We ran PBEsol on rescaled r2SCAN geometries on F bound to the N vacancy in Ti2AlN [P6_3/mmc] (F in 6-fold Ti coordination) (remark: not checked against measurements) and found that its interstitial F–vacancy binding energy without zero-point correction (positive = attractive) is 1.03 eV and its trapping energy of interstitial fluorine at the vacancy (positive if trapping is favourable, including r2SCAN zero-point energy) is 1.02 eV.
We ran DFT (r2SCAN) on F bound to the Nb vacancy in NbB2 [P6/mmm] (F with 1 B in its coordination shell, host B pushed out of the lattice sites) (remark: not checked against measurements; the real crystal is probably full of vacancies, unlike this ideal one) and found that its interstitial F–vacancy binding energy without zero-point correction (positive = attractive) is 3.37 eV and its E_bind(F_i–vacancy) incl. ZPE (attraction positive) is 3.37 eV.
We ran PBEsol on rescaled r2SCAN geometries on F at a vacancy trap site in Re [P6_3/mmc] (F in 3-fold Re coordination) (remark: not checked against measurements) and found that its interstitial F–vacancy binding energy without zero-point correction (positive = attractive) is 3.76 eV and its trapping energy of interstitial fluorine at the vacancy (positive if trapping is favourable, including r2SCAN zero-point energy) is 3.80 eV.
When F bound to the N vacancy in Ta5N6 [P6_3/mcm] (F adjacent to 4 Ta and 4 N) is calculated with r2SCAN+rVV10 on rescaled r2SCAN geometries (remark: not checked against measurements; the real crystal is probably full of vacancies, unlike this ideal one), the interstitial F–vacancy binding energy without zero-point correction (positive = attractive) is 2.71 eV and the trapping energy of interstitial fluorine at the vacancy (positive if trapping is favourable, including r2SCAN zero-point energy) is 2.73 eV.
When F bound to the Ta vacancy in TiTaN2 [I4_1/amd] (F with 6 N, 2 Ta and 1 Ti nearest neighbours, one Ti moved onto an Ta site (Ti_Ta antisite)) is calculated with PBEsol on rescaled r2SCAN geometries (remark: not checked against measurements; the real crystal is probably full of vacancies, unlike this ideal one; the lone vacancy reconstructs, with one Ti atom moved from its own site to a site of Ta), the interstitial F–vacancy binding energy without zero-point correction (positive = attractive) is 2.08 eV and the trapping energy of interstitial fluorine at the vacancy (positive if trapping is favourable, including r2SCAN zero-point energy) is 2.08 eV.
When F bound to the N vacancy in Ta4N3 [I4/mmm] (lowest-energy N site, F coordinated by 5 Ta and 4 N) is calculated with RPBE on rescaled r2SCAN geometries (remark: not checked against measurements; includes the vacancy's move to another kind of site), the interstitial F–vacancy binding energy without zero-point correction (positive = attractive) is 0.89 eV and the trapping energy of interstitial fluorine at the vacancy (positive if trapping is favourable, including r2SCAN zero-point energy) is 0.89 eV.
We ran PBEsol on rescaled r2SCAN geometries on F trapped at a vacancy of W in W2C [P-31m] (F next to 3 W and 1 C) (remark: not checked against measurements) and found that its interstitial F–vacancy binding energy without zero-point correction (positive = attractive) is 2.09 eV and its trapping energy of interstitial fluorine at the vacancy (positive if trapping is favourable, including r2SCAN zero-point energy) is 2.07 eV.
When F bound to the Ti vacancy in Ti5Si3 [P6_3/mcm] (energetically preferred Ti site, 5 Ti in the coordination shell of F) is calculated with DFT (r2SCAN) (remark: not checked against measurements; includes the vacancy's move to another kind of site; a site further from the vacancy may bind it more), the interstitial F–vacancy binding energy without zero-point correction (positive = attractive) is -0.09 eV and the E_bind(F_i–vacancy) incl. ZPE (attraction positive) is -0.10 eV.